Calculations on a sheet of ordered NbTe0.75S0.25Se with LDA (remark: doubtful: the cell and its end members may not have kept one structure) yield an enthalpy of mixing from the two-dimensional end members NbSSe and NbTeSe of the same structure type of -8.323 meV atom⁻¹.